Relaxed structures from a DFT study of interstitial C near the interface of SiO2 on 4H-SiC(1-100)

They can include metastable forms and reference structures, such as a clean host or a free molecule. Learned potentials proposed many of the starting structures, and made any amorphous part.

A periodic cell (C81H4O69Si112, charge +2), relaxed in r2SCAN:
266
Lattice="12.3112 0 0 0 10.0772 0 -0.1149 0.7693 25.09" pbc="T T T"
C 4.584 7.19 0.137
H 3.011 10.024 0.149
Si 7.612 5.162 0.171
Si 4.513 5.279 0.155
C 7.746 7.067 0.179
C 1.468 7.174 0.216
Si 10.731 5.138 0.336
Si 1.461 5.284 0.284
C 10.727 7.031 0.366
C 6.058 4.576 1.034
Si 6.143 7.772 1.023
Si 12.273 2.645 1.131
Si 6.073 2.692 1.113
Si 3.007 2.78 1.098
C 9.133 4.537 1.118
Si 3.033 7.758 1.103
C 6.143 9.654 1.135
Si 9.16 2.693 1.204
C 12.283 4.53 1.156
C 3.015 4.672 1.163
Si 9.191 7.756 1.176
Si 12.263 7.754 1.166
C 3.019 9.627 1.174
C 12.209 9.632 1.17
C 9.165 9.65 1.158
Si 1.473 0.192 2.009
Si 4.569 0.202 1.991
C 1.506 2.083 2.008
C 4.529 2.1 1.985
Si 7.637 0.188 2.064
Si 10.696 0.182 2.066
C 7.606 2.084 2.05
C 10.719 2.076 2.051
Si 6.084 5.216 2.849
C 6.122 7.115 2.831
Si 3.019 5.248 2.921
Si 9.152 5.209 2.895
Si 12.257 5.197 2.924
C 3.026 7.136 2.898
C 9.176 7.105 2.932
C 12.259 7.098 2.93
Si 1.485 2.704 3.785
Si 4.542 2.709 3.771
Si 7.617 2.704 3.804
Si 10.71 2.701 3.806
C 1.484 4.592 3.822
C 4.558 4.599 3.786
C 7.612 4.592 3.787
C 10.698 4.587 3.799
Si 1.485 7.744 3.795
Si 7.631 7.733 3.788
Si 10.714 7.729 3.809
Si 4.576 7.75 3.751
C 1.47 9.632 3.796
C 4.567 9.638 3.78
C 7.633 9.621 3.83
C 10.7 9.618 3.83
Si 3.02 0.183 4.658
Si 6.089 0.186 4.684
Si 9.166 0.18 4.704
Si 12.245 0.182 4.679
C 3.015 2.078 4.679
C 6.077 2.079 4.681
C 9.164 2.076 4.694
C 12.252 2.078 4.687
Si 1.47 5.223 5.586
Si 4.554 5.225 5.555
Si 7.618 5.224 5.562
Si 10.697 5.221 5.568
C 1.476 7.118 5.588
C 4.565 7.121 5.551
C 7.625 7.116 5.579
C 10.703 7.112 5.591
Si 3.007 2.705 6.44
Si 6.08 2.704 6.442
Si 12.238 2.705 6.449
Si 3.026 7.737 6.444
C 3.015 9.626 6.446
Si 9.159 2.704 6.455
C 3.017 4.593 6.477
C 6.078 4.591 6.458
C 9.162 4.593 6.467
C 12.23 4.591 6.476
Si 6.09 7.742 6.456
Si 9.163 7.738 6.467
Si 12.238 7.737 6.462
C 6.087 9.63 6.474
C 9.164 9.626 6.489
C 12.236 9.626 6.461
C 1.464 2.073 7.338
C 4.539 2.078 7.331
C 7.618 2.078 7.343
Si 1.469 10.258 7.299
Si 4.543 10.261 7.326
Si 10.705 10.264 7.345
C 10.701 2.083 7.356
Si 7.625 10.263 7.355
Si 6.078 5.225 8.22
Si 9.156 5.228 8.238
Si 12.216 5.219 8.246
C 3.025 7.113 8.245
C 6.093 7.118 8.246
Si 3.015 5.22 8.251
C 9.16 7.119 8.261
C 12.226 7.112 8.257
Si 1.447 2.704 9.091
Si 4.545 2.715 9.077
Si 7.612 2.708 9.101
Si 10.678 2.718 9.118
C 1.447 4.579 9.125
C 7.609 4.595 9.094
Si 1.47 7.723 9.092
Si 4.567 7.722 9.137
Si 7.625 7.746 9.145
C 1.458 9.621 9.081
C 4.539 9.61 9.127
C 7.626 9.633 9.147
C 10.702 9.62 9.147
C 4.559 4.6 9.171
C 10.68 4.605 9.191
Si 10.688 7.729 9.157
Si 2.986 10.259 9.912
Si 12.246 10.283 9.936
C 3.001 2.059 9.958
C 6.053 2.069 9.96
C 9.149 2.077 10
C 12.219 2.087 10.014
Si 6.072 10.263 9.989
Si 9.17 10.272 10.023
Si 7.603 5.236 10.837
Si 1.44 5.194 10.885
C 1.475 7.081 10.867
C 7.63 7.137 10.944
Si 4.596 5.21 10.982
Si 10.679 5.239 10.998
C 4.582 7.13 10.962
C 10.693 7.148 10.993
Si 3.005 2.667 11.695
Si 6.042 2.688 11.697
Si 9.157 2.682 11.764
Si 12.188 2.685 11.8
C 2.965 4.545 11.764
C 9.082 4.562 11.774
Si -0.016 7.719 11.767
Si 2.986 7.687 11.758
C 0.12 9.625 11.823
C 2.787 9.622 11.799
C 6.038 9.675 11.774
C 9.209 9.683 11.817
C 6.165 4.555 11.863
C 12.237 4.584 11.916
Si 6.12 7.793 11.858
Si 9.143 7.804 11.868
C 1.442 10.238 12.028
C 1.438 1.656 12.391
C 7.566 2.117 12.61
Si 4.477 10.296 12.644
C 4.494 2.112 12.683
C 10.688 2.06 12.689
Si 7.606 10.333 12.661
Si 10.77 10.275 12.756
O 8.671 4.954 13.149
O 3.114 6.942 13.229
O -0.006 7.071 13.274
Si 2.943 5.333 13.444
Si 7.133 4.458 13.538
O 6.367 7.508 13.491
O 8.961 7.575 13.504
Si 0.061 5.47 13.611
H 10.662 2.487 13.702
O 7.289 2.834 13.861
H 4.396 9.758 14.024
Si 1.778 1.338 14.11
O 1.532 5.085 14.18
O 7.59 9.743 14.175
Si 4.163 2.902 14.331
O 4.066 4.526 14.291
Si 7.658 8.115 14.347
O 10.958 9.716 14.283
O 1.718 9.936 14.601
O 2.599 2.451 14.817
O 11.383 5.167 14.843
O 6.552 5.058 14.884
O 4.96 2.4 15.609
O 2.931 7.822 15.794
O 7.721 7.882 15.937
Si 11.268 9.427 15.87
Si 1.821 8.985 15.977
O 0.286 8.478 16.082
Si 11.501 4.782 16.424
O 11.741 0.753 16.508
O 11.129 3.207 16.498
Si 6.304 5.258 16.476
O 5.279 6.528 16.554
O 9.999 8.844 16.632
Si 4.148 7.611 16.901
O 0.697 4.981 17.028
O 7.802 5.338 16.989
Si 4.536 2.974 17.092
O 3.191 3.877 17.09
O 4.758 9.121 17.143
O 2.345 10.058 17.068
O 10.431 5.598 17.294
Si 8.551 8.431 17.262
Si 11.849 2.076 17.406
O 5.711 4.033 17.375
O 1.091 2.477 17.605
Si 1.734 3.962 17.78
Si 3.763 10.199 17.896
O 4.342 1.632 17.979
Si 8.984 5.611 18.026
O 7.785 9.69 17.972
O 3.328 7.212 18.237
O 8.741 7.211 18.347
O 11.192 1.99 18.855
O 8.913 4.41 19.123
O 1.946 4.347 19.327
O 3.459 9.648 19.378
Si 8.041 10.232 19.521
Si 3.435 8.031 19.643
O 9.616 9.813 19.617
O 7.92 1.817 19.775
O 4.896 7.659 20.19
Si 8.617 3.272 20.288
O 11.719 8.156 20.299
Si 11.373 2.124 20.469
O 2.115 7.661 20.458
O 7.033 9.33 20.477
Si 10.702 9.367 20.732
Si 1.283 4.34 20.809
O 0.295 3.063 20.897
O 10.005 2.809 20.978
O 0.452 5.732 20.969
Si 0.635 7.344 21.032
Si 6.174 8.059 21.101
O 11.58 10.702 21.05
O 7.03 6.691 21.255
O 7.864 4.175 21.433
O 2.475 4.147 21.913
O 9.7 8.954 21.92
Si 7.865 5.635 22.172
O 9.305 6.404 22.376
O 0.606 7.874 22.546
O 5.514 8.345 22.543
Si 9.404 7.887 23.062
O 2.92 8.941 23.086
Si 2.743 4.503 23.468
Si 1.385 8.778 23.619
Si 4.456 8.925 23.596
O 4.088 5.418 23.737
O 7.328 5.448 23.701
O 0.746 10.291 23.662
O 4.927 10.497 23.721
O 7.616 0.893 23.833
O 10.465 0.868 23.864
O 1.447 5.407 23.877
O 8.016 8.235 23.883
H 10.679 5.48 24.022
O 10.671 8.143 24.046
Si 11.957 1.027 24.535
Si 6.141 1.118 24.526
O 2.847 3.254 24.544
Si 9.04 1.201 24.574
O 12.195 2.647 24.744
O 5.934 2.728 24.725
O 9.049 2.824 24.794

A periodic cell (C81H4O69Si112), relaxed in r2SCAN:
266
Lattice="12.3112 0 0 0 10.0772 0 -0.1149 0.7693 25.09" pbc="T T T"
C 4.593 7.196 0.136
Si 7.618 5.167 0.175
Si 4.519 5.284 0.158
C 7.755 7.071 0.18
C 1.475 7.179 0.217
H 3.018 10.03 0.15
Si 10.738 5.142 0.341
Si 1.467 5.288 0.288
C 10.734 7.035 0.365
C 6.063 4.581 1.035
Si 6.151 7.777 1.029
Si 12.28 2.648 1.135
Si 6.08 2.696 1.115
Si 3.014 2.784 1.099
C 9.14 4.542 1.119
Si 3.04 7.764 1.108
C 6.15 9.659 1.136
Si 9.167 2.697 1.207
C 12.29 4.535 1.157
C 3.022 4.678 1.164
Si 9.199 7.76 1.18
Si 12.27 7.759 1.171
C 3.026 9.632 1.175
C 12.217 9.637 1.172
C 9.173 9.655 1.159
Si 1.481 0.196 2.018
Si 4.575 0.206 1.998
C 1.513 2.088 2.007
C 4.535 2.105 1.983
C 7.613 2.089 2.047
C 10.726 2.081 2.05
Si 7.644 0.193 2.069
Si 10.704 0.187 2.073
C 6.129 7.121 2.831
Si 6.09 5.222 2.856
Si 9.159 5.214 2.901
Si 12.264 5.202 2.931
Si 3.025 5.253 2.927
C 3.032 7.141 2.898
C 9.183 7.111 2.932
C 12.266 7.103 2.93
Si 1.492 2.709 3.792
Si 4.548 2.713 3.776
Si 7.623 2.709 3.806
Si 10.718 2.705 3.811
C 1.491 4.598 3.823
C 4.563 4.604 3.786
C 7.619 4.598 3.786
C 10.706 4.593 3.799
Si 1.492 7.75 3.805
Si 7.638 7.739 3.795
Si 10.722 7.734 3.818
Si 4.581 7.756 3.761
C 1.477 9.638 3.798
C 4.573 9.644 3.781
C 7.64 9.627 3.826
C 10.708 9.623 3.83
Si 3.025 0.188 4.672
Si 6.096 0.191 4.691
Si 9.173 0.184 4.711
Si 12.253 0.187 4.693
C 3.022 2.084 4.677
C 6.084 2.085 4.675
C 9.169 2.082 4.687
C 12.259 2.084 4.685
Si 1.477 5.229 5.597
Si 4.559 5.231 5.565
Si 7.624 5.23 5.57
Si 10.705 5.227 5.578
C 1.482 7.124 5.589
C 4.569 7.127 5.551
C 7.632 7.122 5.576
C 10.711 7.118 5.592
Si 3.013 2.709 6.449
Si 6.086 2.709 6.445
C 3.019 9.633 6.449
Si 9.166 2.709 6.457
Si 12.245 2.709 6.458
C 3.022 4.6 6.477
C 6.085 4.597 6.454
C 9.168 4.599 6.463
C 12.237 4.598 6.477
Si 3.03 7.745 6.46
Si 6.096 7.749 6.463
Si 9.171 7.746 6.476
Si 12.246 7.745 6.478
C 6.094 9.636 6.468
C 9.171 9.633 6.483
C 12.244 9.633 6.465
C 1.471 2.081 7.334
C 4.549 2.084 7.321
C 7.625 2.084 7.333
C 10.702 2.09 7.344
Si 1.475 10.264 7.331
Si 4.55 10.266 7.34
Si 7.632 10.268 7.36
Si 10.71 10.268 7.36
Si 6.081 5.232 8.227
Si 9.165 5.235 8.246
C 3.027 7.119 8.248
C 6.098 7.124 8.242
Si 3.018 5.226 8.265
Si 12.225 5.227 8.261
C 9.168 7.126 8.258
C 12.235 7.119 8.263
Si 1.455 2.701 9.106
Si 4.545 2.716 9.081
Si 7.617 2.711 9.102
Si 10.687 2.721 9.119
C 1.453 4.587 9.128
C 7.615 4.6 9.087
Si 1.477 7.74 9.12
Si 4.571 7.736 9.146
Si 7.632 7.754 9.147
C 1.464 9.629 9.097
C 4.546 9.62 9.115
C 7.634 9.639 9.141
C 10.71 9.631 9.14
C 4.566 4.606 9.165
C 10.685 4.613 9.188
Si 10.697 7.745 9.169
C 3.018 2.067 9.941
C 6.065 2.074 9.946
C 9.151 2.083 9.987
C 12.212 2.095 9.988
Si 2.997 10.254 9.967
Si 6.074 10.267 9.992
Si 9.183 10.276 10.028
Si 12.25 10.278 9.998
Si 7.607 5.243 10.836
Si 1.45 5.207 10.903
C 1.481 7.1 10.889
C 7.636 7.143 10.935
Si 4.59 5.216 10.99
Si 10.695 5.248 11.009
C 4.585 7.138 10.957
C 10.703 7.161 10.995
Si 2.988 2.643 11.711
Si 6.037 2.68 11.694
Si 9.166 2.684 11.759
Si 12.213 2.667 11.8
C 2.974 4.543 11.761
C 6.169 4.556 11.85
C 9.086 4.568 11.763
Si 2.998 7.726 11.788
Si -0.011 7.764 11.799
Si 6.12 7.807 11.843
C 2.834 9.646 11.799
C 0.104 9.66 11.835
C 6.046 9.68 11.767
C 9.219 9.692 11.821
C 12.244 4.585 11.912
Si 9.151 7.819 11.865
C 1.471 10.354 12.035
C 1.448 1.68 12.292
C 4.515 2.104 12.648
C 7.572 2.118 12.597
C 10.682 2.075 12.669
Si 4.467 10.295 12.674
Si 7.609 10.332 12.654
Si 10.799 10.292 12.787
O 8.667 4.956 13.139
O 3.151 6.928 13.23
O -0.029 7.06 13.285
Si 2.963 5.317 13.449
Si 7.127 4.453 13.522
O 6.362 7.5 13.472
O 8.953 7.569 13.497
Si 0.071 5.457 13.608
H 10.681 2.509 13.676
O 7.298 2.834 13.851
H 4.524 9.78 14.054
O 1.543 5.116 14.189
O 7.587 9.735 14.171
Si 4.105 2.841 14.293
O 4.084 4.494 14.281
Si 7.645 8.107 14.331
O 10.86 9.75 14.338
Si 1.284 1.495 14.38
O 1.876 9.992 14.54
O 2.596 2.418 14.665
O 11.379 5.126 14.831
O 6.569 5.066 14.875
O 4.94 2.369 15.578
O 2.921 7.818 15.778
Si 1.851 9.052 15.849
O 7.674 7.849 15.925
Si 11.235 9.395 15.89
O 0.31 8.537 16.019
Si 11.456 4.72 16.401
O 11.047 3.157 16.507
Si 6.261 5.235 16.454
O 5.251 6.51 16.541
O 10.002 8.645 16.593
O 11.488 0.628 16.787
Si 4.118 7.6 16.872
Si 4.493 2.933 17.04
O 0.639 4.908 17.043
O 7.746 5.28 17.025
O 3.125 3.803 17.084
O 4.757 9.095 17.146
O 2.337 10.034 17.067
Si 8.543 8.364 17.233
O 5.641 4.02 17.347
O 10.386 5.552 17.27
Si 11.754 2.045 17.442
O 1.016 2.398 17.62
Si 1.673 3.876 17.769
Si 3.748 10.183 17.866
O 4.344 1.609 17.967
Si 8.953 5.568 18.02
O 7.821 9.656 17.951
O 3.327 7.191 18.233
O 8.695 7.163 18.354
O 11.141 2.14 18.926
O 8.914 4.386 19.148
O 1.887 4.266 19.326
O 3.47 9.642 19.368
Si 8.057 10.213 19.491
Si 3.443 8.03 19.616
O 9.633 9.813 19.612
O 7.926 1.796 19.771
O 4.899 7.649 20.187
Si 8.604 3.254 20.305
O 11.741 8.171 20.304
Si 11.342 2.161 20.528
O 2.139 7.664 20.468
O 7.047 9.318 20.46
Si 10.716 9.377 20.726
Si 1.268 4.332 20.818
O 0.255 3.087 21.017
O 0.464 5.743 20.966
Si 0.657 7.353 21.027
O 9.958 2.795 21.073
Si 6.174 8.059 21.086
O 11.577 10.719 21.055
O 7.027 6.692 21.264
O 7.83 4.169 21.438
O 2.483 4.162 21.91
O 9.714 8.946 21.913
Si 7.858 5.63 22.171
O 9.302 6.396 22.376
O 0.62 7.876 22.546
O 5.521 8.361 22.532
Si 9.41 7.882 23.057
O 2.928 8.953 23.093
Si 2.748 4.512 23.465
Si 1.393 8.781 23.621
Si 4.467 8.931 23.594
O 4.093 5.427 23.738
O 7.33 5.451 23.706
O 0.752 10.294 23.663
O 4.936 10.504 23.722
O 7.624 0.897 23.836
O 10.473 0.869 23.867
O 1.452 5.415 23.878
O 8.023 8.235 23.88
H 10.687 5.486 24.026
O 10.676 8.138 24.042
Si 11.965 1.03 24.541
Si 6.149 1.123 24.532
O 2.853 3.263 24.542
Si 9.048 1.205 24.579
O -0.11 2.65 24.745
O 5.941 2.733 24.724
O 9.058 2.828 24.794

A periodic cell (C81H4O69Si112, charge +2), relaxed in HSE06:
266
Lattice="12.3112 0 0 0 10.0772 0 -0.1149 0.7693 25.09" pbc="T T T"
C 4.589 7.188 0.15
Si 7.613 5.16 0.182
Si 4.512 5.277 0.167
C 7.752 7.065 0.184
C 1.47 7.172 0.232
H 3.014 10.019 0.163
Si 1.462 5.282 0.3
Si 10.73 5.137 0.355
C 10.728 7.029 0.374
C 6.058 4.573 1.044
Si 6.149 7.766 1.035
Si 12.273 2.639 1.145
Si 6.075 2.688 1.126
Si 3.008 2.779 1.107
C 9.132 4.534 1.132
Si 3.037 7.754 1.116
Si 9.161 2.689 1.22
C 12.283 4.525 1.169
C 3.016 4.671 1.175
Si 9.193 7.75 1.191
Si 12.263 7.75 1.179
C 3.021 9.622 1.187
C 6.146 9.649 1.151
C 9.166 9.646 1.177
C 12.211 9.628 1.188
Si 1.476 0.187 2.022
Si 4.572 0.197 2.002
C 1.508 2.079 2.017
C 4.529 2.096 1.993
Si 7.638 0.184 2.078
Si 10.697 0.178 2.079
C 7.606 2.08 2.061
C 10.72 2.071 2.062
C 6.124 7.111 2.84
Si 3.019 5.245 2.931
Si 6.085 5.212 2.856
Si 9.152 5.205 2.905
Si 12.258 5.192 2.933
C 3.028 7.132 2.908
C 9.177 7.1 2.943
C 12.259 7.093 2.94
Si 1.487 2.7 3.791
Si 4.543 2.705 3.775
Si 7.618 2.701 3.811
Si 10.711 2.697 3.813
C 1.485 4.588 3.829
C 4.559 4.595 3.792
C 7.612 4.588 3.794
C 10.699 4.583 3.805
Si 1.486 7.74 3.803
Si 4.579 7.746 3.758
Si 7.632 7.729 3.795
Si 10.716 7.724 3.816
C 1.472 9.628 3.805
C 4.569 9.634 3.788
C 7.634 9.616 3.839
C 10.701 9.613 3.839
Si 3.022 0.179 4.662
Si 6.09 0.182 4.688
Si 9.168 0.176 4.709
Si 12.246 0.179 4.684
C 3.016 2.074 4.681
C 6.077 2.075 4.683
C 9.165 2.072 4.697
C 12.254 2.074 4.689
Si 1.471 5.22 5.59
Si 4.555 5.222 5.558
Si 7.618 5.221 5.566
Si 10.697 5.218 5.571
C 1.477 7.114 5.593
C 4.566 7.117 5.555
C 7.625 7.112 5.583
C 10.703 7.108 5.596
Si 3.008 2.702 6.438
Si 6.081 2.701 6.44
Si 12.239 2.701 6.448
Si 3.027 7.734 6.445
C 3.016 9.623 6.447
Si 9.16 2.701 6.454
C 3.018 4.59 6.477
C 6.079 4.588 6.458
C 9.162 4.59 6.467
C 12.23 4.588 6.477
Si 6.091 7.739 6.457
Si 9.164 7.735 6.468
Si 12.238 7.734 6.463
C 6.088 9.627 6.475
C 9.165 9.623 6.49
C 12.236 9.623 6.462
C 1.465 2.07 7.332
C 4.54 2.075 7.326
C 7.619 2.075 7.338
Si 1.469 10.255 7.296
Si 4.543 10.258 7.324
Si 10.706 10.261 7.343
C 10.701 2.08 7.352
Si 7.626 10.26 7.352
Si 3.015 5.218 8.248
Si 6.078 5.224 8.216
Si 9.157 5.226 8.235
Si 12.215 5.217 8.243
C 3.025 7.11 8.243
C 6.094 7.116 8.244
C 9.161 7.117 8.259
C 12.226 7.109 8.256
Si 1.447 2.702 9.082
Si 4.545 2.714 9.067
Si 7.613 2.707 9.092
Si 10.679 2.717 9.11
C 1.446 4.577 9.117
C 7.609 4.593 9.087
Si 1.47 7.721 9.086
Si 4.568 7.72 9.132
Si 7.626 7.744 9.139
C 1.458 9.619 9.075
C 4.539 9.608 9.121
C 7.627 9.631 9.141
C 10.703 9.618 9.143
C 4.56 4.599 9.165
C 10.68 4.603 9.187
Si 10.688 7.727 9.153
C 3.002 2.057 9.943
C 6.054 2.067 9.947
Si 2.986 10.259 9.901
Si 12.248 10.281 9.927
C 9.148 2.076 9.989
C 12.22 2.086 10.002
Si 6.073 10.263 9.977
Si 9.172 10.272 10.014
Si 7.604 5.235 10.827
Si 1.437 5.192 10.875
C 1.474 7.079 10.858
C 7.63 7.137 10.935
Si 4.596 5.21 10.971
Si 10.676 5.237 10.991
C 4.584 7.129 10.954
C 10.691 7.147 10.984
Si 3.003 2.666 11.676
Si 6.042 2.687 11.681
C 2.964 4.543 11.748
Si 2.987 7.685 11.744
Si 9.156 2.682 11.751
Si 12.188 2.682 11.784
C 6.164 4.554 11.849
C 9.078 4.564 11.772
Si -0.018 7.715 11.755
Si 6.123 7.797 11.847
C 0.124 9.623 11.814
C 2.782 9.621 11.786
C 6.038 9.678 11.759
C 9.211 9.686 11.807
C 12.237 4.581 11.905
Si 9.14 7.808 11.856
C 1.442 10.235 12.007
C 1.439 1.645 12.365
C 7.564 2.123 12.601
Si 4.474 10.3 12.621
Si 7.606 10.338 12.643
C 4.491 2.114 12.664
C 10.689 2.06 12.671
Si 10.774 10.278 12.745
O 8.666 4.95 13.127
O 3.114 6.941 13.212
O -0.013 7.063 13.258
Si 2.94 5.334 13.424
Si 7.131 4.456 13.52
O 6.371 7.522 13.477
O 8.957 7.582 13.489
Si 0.062 5.467 13.6
H 10.664 2.485 13.685
O 7.29 2.833 13.835
H 4.391 9.766 14.001
Si 1.804 1.332 14.078
O 1.534 5.09 14.161
O 7.589 9.752 14.156
Si 4.157 2.909 14.31
O 4.064 4.53 14.268
Si 7.659 8.128 14.332
O 10.967 9.736 14.278
O 1.736 9.946 14.598
O 2.59 2.467 14.78
O 11.397 5.157 14.839
O 6.548 5.056 14.864
O 4.942 2.403 15.591
O 2.931 7.829 15.796
O 7.725 7.902 15.921
Si 11.27 9.437 15.863
Si 1.827 8.995 15.974
O 0.293 8.496 16.069
Si 11.502 4.771 16.42
O 11.729 0.749 16.527
O 11.133 3.198 16.491
Si 6.297 5.261 16.454
O 5.275 6.53 16.54
O 10.003 8.841 16.616
Si 4.15 7.615 16.896
O 0.691 4.969 17.037
O 7.793 5.34 16.969
Si 4.531 2.972 17.077
O 3.18 3.861 17.096
O 4.764 9.122 17.132
O 2.356 10.062 17.064
Si 8.557 8.435 17.249
O 5.7 4.037 17.348
O 10.422 5.577 17.283
Si 11.843 2.075 17.413
O 1.083 2.472 17.615
Si 1.726 3.952 17.791
Si 3.776 10.2 17.886
O 4.36 1.628 17.961
Si 8.973 5.605 18.007
O 7.802 9.689 17.976
O 3.342 7.222 18.238
O 8.744 7.206 18.32
O 11.189 2.004 18.861
O 8.883 4.412 19.109
O 1.941 4.338 19.335
O 3.476 9.657 19.368
Si 8.039 10.234 19.526
Si 3.441 8.045 19.64
O 9.608 9.815 19.643
O 7.914 1.819 19.776
O 4.893 7.666 20.201
Si 8.6 3.282 20.281
O 11.727 8.182 20.323
O 2.115 7.693 20.448
Si 11.361 2.145 20.474
O 7.026 9.334 20.476
Si 1.28 4.35 20.817
Si 10.699 9.382 20.754
O 0.276 3.088 20.907
O 9.992 2.832 20.968
O 0.47 5.754 20.965
Si 0.646 7.365 21.038
O 11.561 0.65 21.062
Si 6.168 8.069 21.11
O 7.021 6.704 21.276
O 7.853 4.19 21.426
O 2.465 4.154 21.928
O 9.709 8.952 21.943
Si 7.856 5.641 22.181
O 9.295 6.406 22.388
O 5.507 8.364 22.546
O 0.629 7.877 22.556
Si 9.403 7.882 23.079
O 2.923 8.959 23.116
Si 2.739 4.506 23.483
Si 1.39 8.781 23.638
Si 4.459 8.933 23.613
O 7.331 5.448 23.713
O 0.74 10.286 23.682
O 4.934 10.5 23.742
O 4.082 5.42 23.753
O 7.621 0.892 23.858
O 10.465 0.864 23.892
O 1.445 5.407 23.896
O 8.021 8.227 23.908
H 10.671 5.483 24.039
O 10.666 8.124 24.067
Si 6.148 1.118 24.547
Si 11.956 1.023 24.557
Si 9.042 1.2 24.599
O 2.846 3.259 24.556
O 5.939 2.724 24.742
O 12.195 2.639 24.763
O 9.052 2.819 24.814
